| Formula | System | Theory | Remark | ¹⁷O quadrupolar coupling constant C_Q [MHz] |
|---|---|---|---|---|
| a-InGaZnO4 model prepared by cooling at 270 K/ps | O atom (bonded to 3 In and 1 Ga; 3.94 Å from the defect) at an O vacancy (charge 0; the missing O was bonded to 2 In and 2 Zn; nearest metals Zn at 1.7 Å, In at 1.9 Å, In at 2.1 Å, Zn at 2.6 Å and Zn at 3.2 Å) | LAK on r2SCAN geometries | such values missed their lab check; a learned potential made the glass; the sign means little, as η is near 1 | 2.96 |